| formula | space group | functional | result |
|---|---|---|---|
| CaAgPaS4 | Imma | r2SCAN+rVV10 | electrons per atom (filled shells, Ag 4d) 9.9; band centre from the valence band top (filled shells, Ag 4d) -2.37 eV; electrons per atom (filled shells, Pa 6d) 2.7; electrons per atom (filled shells, Pa 5f) 1.7; band centre from the valence band top (filled shells, Pa 5f) -1.08 eV; electrons per atom (filled shells, S 3p) 4.7 |
| LaPdAg4 | F-43m | r2SCAN | electrons per atom (filled shells, Ag 4d) 9.8; band centre from the Fermi level (filled shells, Ag 4d) -5.14 eV |